Calculated properties

## zinc-blende gallium monophosphide, substitutional tin on the gallium site, +1 charge state, excluding phonon scattering by free carriers
HSE06 (partly with r2SCAN force constants) + T-matrix and Boltzmann transport results
remark: the same calculation in r2SCAN missed its lab check on dopants that give free carriers; the defect's scattering is probably a little low
threshold defect concentration (lowering the lattice thermal conductivity at 300 K by 10%): 8.1e+18 cm⁻³
threshold defect concentration (lowering the lattice thermal conductivity at 300 K by 50%): 1.3e+20 cm⁻³

## reaction CHFI(g) → CHF(g) + I(g)
r2SCAN-D4//ωB97X-D3(BJ) results
remark: not checked against measurements
bond dissociation energy at 0 K: 2.43 eV

## SiHBr on the Si-terminated (111) surface of C54-phase TiSi2
optB88-vdW//rev-vdW-DF2 results
remark: the same calculation in rev-vdW-DF2 missed its lab check
formation energy (against SiH4(g), HBr(g) and H2(g)): -1.33 eV

## HfSiO4 (space group I41/amd), Si on Hf's site next to interstitial H, charge +1, C1 symmetry
DFT-r2SCAN results
bond length H-O (at the defect): 0.996 Å
distance H···O (to the nearest acceptor that the defect's H faces): 1.747 Å
net spin moment: 0 μB

## gaseous AlMe2(GeH3), name: (germyl)dimethylaluminium
ωB97X-D3(BJ) results
Hirshfeld charge on the Al atom: 0.51 e
Hirshfeld charge on each methyl ligand: -0.18 e
Hirshfeld charge on the germyl ligand: -0.15 e

## gas-phase reaction Co(MeCp)(C4H6) → Co(MeCp) + butadiene, C4H6: butadiene
ωB97M-V//PBE0-D3(BJ) results
remark: not checked against measurements; unsure, as CCSD(T) disagrees
bond dissociation enthalpy at 298 K: 227.6 kJ/mol
Gibbs energy of reaction at 298 K and 1 bar: 165 kJ/mol
Gibbs energy of reaction at 500 K and 1 bar: 121 kJ/mol
Gibbs energy of reaction at 700 K and 1 bar: 78 kJ/mol

## gas-phase reaction SnH3(OMe) → SnH4 + HCHO
transition-state theory on ωB97M-V//PBE0-D3(BJ) results
remark: not checked against measurements
log10 of the high-pressure rate constant in s⁻¹ (200 °C): -12.5
log10 of the high-pressure rate constant in s⁻¹ (300 °C): -8.0
log10 of the high-pressure rate constant in s⁻¹ (400 °C): -4.9

## a-InGaZnO (In:Ga:Zn = 1:3:2), O atom (bonded to 2 In and 1 Ga; to 2 In, 1 Ga and 1 Zn without the defect; 3.05 Å from the defect) at interstitial H (charge +1; as a hydroxyl; nearest metals Ga at 2.5 Å, Ga at 2.6 Å, In at 2.9 Å, In at 3.3 Å and Zn at 3.5 Å)
LAK on r2SCAN geometries results
remark: such values missed their lab check; a learned potential made the glass
quadrupole coupling C_Q of ¹⁷O: 4.76 MHz